DFT results

orthorhombic BaCuSn (Imm2, orthorhombic)
functional: PET-OMat-S (machine-learned potential)
modulus of rigidity (Hill average): 23.38 GPa
Young's modulus E in the Hill approximation: 57.91 GPa
Poisson's ratio (Voigt–Reuss–Hill average): 0.238
longitudinal wave speed cL in a polycrystal: 3.311 km s⁻¹
transverse sound velocity vt of the polycrystalline aggregate: 1.941 km s⁻¹
Debye temperature from elastic constants: 209.7 K

trigonal MgAs2O6 (P-31m, trigonal)
functional: DFT-r2SCAN
modulus of rigidity (Hill average): 92.92 GPa
Young's modulus E in the Hill approximation: 232.5 GPa
C11: 390.5 GPa
C12: 147.0 GPa
C13: 58.46 GPa

hexagonal YNiBi (P6_3/mmc, hexagonal)
functional: DFT (LDA)
modulus of rigidity (Hill average): 26.34 GPa
Young's modulus E in the Hill approximation: 72.48 GPa
C11: 162.1 GPa
C12: 137.3 GPa
C13: 66.38 GPa
C33: 95.84 GPa

rhombohedral As4Se3 (R-3m, rhombohedral)
functional: DFT (LDA)
remark: doubtful: it relaxed to a cell whose proportions differ from the given one's by over 8%
modulus of rigidity (Hill average): 37.76 GPa
Young's modulus E in the Hill approximation: 93.96 GPa
C11: 130.9 GPa
C12: 43.99 GPa
C13: 40.18 GPa
C33: 68.86 GPa